r2SCAN predicts that Na3Ca3ReO8 in R-3m has a mean Bader basin volume (Na) of 8.4 Å³, a mean Bader basin volume (Ca) of 12.2 Å³, a mean Bader basin volume (Re) of 8.6 Å³ and a mean Bader basin volume (O) of 16.8 Å³.
r2SCAN+rVV10 predicts that Cs₅NaAs₂ in P6₃/mmc, No. 194 has a mean Bader basin volume (Cs) of 45.0 Å³, a mean Bader basin volume (Na) of 13.9 Å³ and a mean Bader basin volume (As) of 61.5 Å³.
r2SCAN gives Sr₂ZnPtO₆ in C2/m, No. 12 a mean Bader basin volume (Sr) of 15.8 Å³, a mean Bader basin volume (Zn) of 8.0 Å³, a mean Bader basin volume (Pt) of 10.9 Å³ and a mean Bader basin volume (O) of 12.3 Å³.
r2SCAN predicts that Ti2WC3 in C2/m has a mean Bader basin volume (Ti) of 7.7 Å³, a mean Bader basin volume (W) of 11.1 Å³ and a mean Bader basin volume (C) of 11.4 Å³.
r2SCAN gives Cu₅ZnGe in Cmmm, No. 65 a mean Bader basin volume (Cu) of 12.6 Å³, a mean Bader basin volume (Zn) of 13.0 Å³ and a mean Bader basin volume (Ge) of 16.4 Å³.
r2SCAN+rVV10 predicts that HgSbAs in R3m, No. 160 has a mean Bader basin volume (Hg) of 32.5 Å³, a mean Bader basin volume (Sb) of 28.3 Å³ and a mean Bader basin volume (As) of 25.3 Å³.
r2SCAN+rVV10 predicts that orthorhombic acetic acid (C₂H₄O₂) has a mean Bader basin volume (C) of 7.6 Å³, a mean Bader basin volume (H) of 5.0 Å³ and a mean Bader basin volume (O) of 17.1 Å³.
r2SCAN+rVV10 predicts that La7PtBr12 in R-3 has a mean Bader basin volume (La) of 23.8 Å³, a mean Bader basin volume (Pt) of 38.3 Å³ and a mean Bader basin volume (Br) of 40.3 Å³.
r2SCAN gives ZrTiSbAs in P6₃mc, No. 186 a mean Bader basin volume (Zr) of 15.2 Å³, a mean Bader basin volume (Ti) of 11.1 Å³, a mean Bader basin volume (Sb) of 31.2 Å³ and a mean Bader basin volume (As) of 25.6 Å³.
r2SCAN gives Ca₂LaAg₉ in R3̄m, No. 166 a mean Bader basin volume (Ca) of 15.1 Å³, a mean Bader basin volume (La) of 24.8 Å³ and a mean Bader basin volume (Ag) of 22.6 Å³.
r2SCAN+rVV10 gives Cs₂VSeS₂ in C2/m, No. 12 a mean Bader basin volume (Cs) of 38.9 Å³, a mean Bader basin volume (V) of 10.7 Å³, a mean Bader basin volume (Se) of 43.7 Å³ and a mean Bader basin volume (S) of 35.2 Å³.
r2SCAN predicts that Mg₈AgZn₂ in C2/m, No. 12 has a mean Bader basin volume (Mg) of 8.8 Å³, a mean Bader basin volume (Ag) of 52.2 Å³ and a mean Bader basin volume (Zn) of 48.1 Å³.
r2SCAN+rVV10 gives Sr₂PdAs₃ in Fmmm, No. 69 a mean Bader basin volume (Sr) of 19.2 Å³, a mean Bader basin volume (Pd) of 25.1 Å³ and a mean Bader basin volume (As) of 27.7 Å³.
r2SCAN predicts that Mg₄GaAl in Amm2, No. 38 has a mean Bader basin volume (Mg) of 9.3 Å³, a mean Bader basin volume (Ga) of 39.6 Å³ and a mean Bader basin volume (Al) of 42.4 Å³.
r2SCAN gives Mg₅AgAu₂In₂ in P4/mbm, No. 127 a mean Bader basin volume (Mg) of 7.2 Å³, a mean Bader basin volume (Ag) of 38.8 Å³, a mean Bader basin volume (Au) of 35.1 Å³ and a mean Bader basin volume (In) of 32.0 Å³.
r2SCAN+U gives NiW₃(PO₄)₆ in P1, No. 1 a mean Bader basin volume (Ni) of 8.5 Å³, a mean Bader basin volume (W) of 9.2 Å³, a mean Bader basin volume (P) of 2.8 Å³ and a mean Bader basin volume (O) of 16.0 Å³.
r2SCAN+rVV10 predicts that Tl₂HgCl₂ in Cmcm, No. 63 has a mean Bader basin volume (Tl) of 28.2 Å³, a mean Bader basin volume (Hg) of 31.0 Å³ and a mean Bader basin volume (Cl) of 27.2 Å³.
r2SCAN+U predicts that Rb2HgNpBr6 in R3 has a mean Bader basin volume (Rb) of 30.2 Å³, a mean Bader basin volume (Hg) of 46.6 Å³, a mean Bader basin volume (Np) of 19.6 Å³ and a mean Bader basin volume (Br) of 43.0 Å³.
r2SCAN gives Cu₄GeP₈ in I4₁/a, No. 88 a mean Bader basin volume (Cu) of 13.5 Å³, a mean Bader basin volume (Ge) of 15.1 Å³ and a mean Bader basin volume (P) of 18.2 Å³.
r2SCAN+U gives RbCuCl₃ (rubidium copper trichloride) in C2/c, No. 15 a mean Bader basin volume (Rb) of 28.6 Å³, a mean Bader basin volume (Cu) of 10.8 Å³ and a mean Bader basin volume (Cl) of 30.0 Å³.
r2SCAN predicts that CaZrO₃ (calcium zirconate) in Pbam, No. 55 has a mean Bader basin volume (Ca) of 12.3 Å³, a mean Bader basin volume (Zr) of 9.9 Å³ and a mean Bader basin volume (O) of 14.4 Å³.
r2SCAN predicts that Ca₂Pt₆BP in Pmmn, No. 59 has a mean Bader basin volume (Ca) of 12.5 Å³, a mean Bader basin volume (Pt) of 21.1 Å³, a mean Bader basin volume (B) of 5.8 Å³ and a mean Bader basin volume (P) of 13.7 Å³.
r2SCAN predicts that FePdAgAu in P4mm has a mean Bader basin volume (Fe) of 10.9 Å³, a mean Bader basin volume (Pd) of 16.7 Å³, a mean Bader basin volume (Ag) of 15.9 Å³ and a mean Bader basin volume (Au) of 18.8 Å³.
r2SCAN gives Mg₂Pd₃P in R3̄m, No. 166 a mean Bader basin volume (Mg) of 6.3 Å³, a mean Bader basin volume (Pd) of 21.8 Å³ and a mean Bader basin volume (P) of 16.7 Å³.